{"compound": "Ag2CdGeTe3Se", "space_group": "Cm", "method": "HSE", "calculated minimum direct band gap [eV]": 0.61, "calculated SOC-corrected band gap [eV]": 0.44}
{"compound": "calcium zinc nitride (CaZn2N2)", "space_group": "No. 164", "system": "(10-11) surface", "method": "r²SCAN", "specific surface energy [J/m2]": 1.17}
{"compound": "ordered In0.3Al0.7Sb", "space_group": "No. 8", "method": "r2SCAN+rVV10", "density ρ [g/cm^3]": 4.74, "energy above the lowest-energy combination of other phases [meV/atom]": 8, "cohesive energy (E_coh) [eV per atom]": 3.32}
{"compound": "In2SbS2", "space_group": "No. 164", "method": "r2SCAN+rVV10", "density ρ [g/cm^3]": 4.85, "energy above the lowest-energy combination of other phases [meV/atom]": 47, "cohesive energy (E_coh) [eV per atom]": 3.38}
{"compound": "CaPbAlTaO6", "space_group": "R3", "method": "r²SCAN", "density ρ [g/cm^3]": 7.86, "energy above the lowest-energy combination of other phases [meV/atom]": 46, "cohesive energy (E_coh) [eV per atom]": 6.22}
{"compound": "(010) intermetallic Mg3Co2Ga7 surface", "space_group": "No. 15", "system": "non-spin-polarized", "method": "r²SCAN", "specific surface energy [J/m2]": 0.93}
{"compound": "HfMoSi", "space_group": "Pnma", "system": "(210) surface", "method": "r²SCAN", "electron work function [eV]": 4.42}
{"compound": "iridium zinc germanide (Ir2ZnGe2)", "space_group": "No. 116", "method": "r²SCAN", "E_form [eV per atom]": -0.29}
{"compound": "MgAl2O4 spinel", "space_group": "Fd-3m", "experiment": "formation enthalpy -2299.1 kJ/mol (298.15 K, oxide melt solution calorimetry)", "method": "HSE", "E_form [eV per atom]": -3.10}
{"compound": "lead germanide (PbGe51)", "space_group": "No. 1", "system": "(1-11) surface", "method": "r²SCAN", "specific surface energy [J/m2]": 1.01}
{"compound": "MgZnAl4O8", "space_group": "F-43m", "method": "r²SCAN", "total magnetic moment per atom [Bohr magnetons per atom]": 0.00}
{"compound": "Lu2O2S", "space_group": "P-3m1", "system": "(01-11) surface", "method": "r²SCAN", "specific surface energy [J/m2]": 0.87}
{"compound": "MoSeS", "space_group": "P3m1", "method": "r2SCAN+rVV10", "density ρ [g/cm^3]": 5.93, "energy above the lowest-energy combination of other phases [meV/atom]": 10, "cohesive energy (E_coh) [eV per atom]": 4.77}
{"compound": "OsPt3Sb3As3Te2", "space_group": "P21", "system": "neutral Sb vacancy, Sb-rich", "method": "r2SCAN+rVV10", "E_f [eV]": 3.48}
{"compound": "SrIr2As2", "space_group": "I4/mmm", "method": "r2SCAN+rVV10", "volume per atom [Å³ per atom]": 19.9}
{"compound": "Lu2MgGeO6", "space_group": "No. 14", "method": "HSE06, of the electrons alone, at long wavelengths", "birefringence": 0.033, "refractive index": 1.938}
{"compound": "Heusler Co2ZrSn", "space_group": "Fm-3m", "method": "r²SCAN", "calculated energy gap [eV]": 0.00}
{"compound": "Na3Y7Ge2S8", "space_group": "P1", "method": "HSEsol", "calculated minimum direct band gap [eV]": 0.68, "calculated SOC-corrected band gap [eV]": 0.60, "density ρ [g/cm^3]": 4.07, "energy above the lowest-energy combination of other phases [meV/atom]": 69}
{"compound": "Rh2Ge3O9", "space_group": "C2/c", "method": "HSE", "calculated minimum direct band gap [eV]": 2.98}
{"compound": "cesium indium sulfide (CsInS2)", "space_group": "No. 140", "method": "r2SCAN+rVV10", "shear modulus of elasticity [GPa]": 15, "Young's modulus (Y) [GPa]": 38}
{"compound": "intermetallic CsSc3Ir2Sn", "space_group": "No. 139", "method": "r²SCAN", "volume per atom [Å³ per atom]": 30.6}
{"compound": "calcium hafnium zirconium nitride (CaHf2ZrN4)", "space_group": "No. 166", "system": "(01-18) surface", "method": "r²SCAN", "electron work function [eV]": 1.85}
{"compound": "MnFeNiSi", "space_group": "F-43m", "system": "(110) surface, slab: large", "method": "BEEF-vdW, on RPBE's structures", "H adsorption energy (BEEF-vdW) [eV]": -0.68, "N adsorption energy (BEEF-vdW) [eV]": -0.73, "difference in adsorption energies ΔE_ads(H) − ΔE_ads(N) at the BEEF-vdW level [eV]": 0.05}
{"compound": "lithium strontium mercury oxide (Li6Sr2HgO6)", "space_group": "No. 148", "method": "GGA-PBEsol", "bulk modulus B [GPa]": 81}